TiPd2 (I4/mmm), (001) surface, 8.6 Å film
functional: optB88-vdW
WF: 4.6 eV

IrFe₅ (P4/mmm), (101)-oriented surface, 8.0 Å thick film
functional: optB88-vdW
WF: 3.9 eV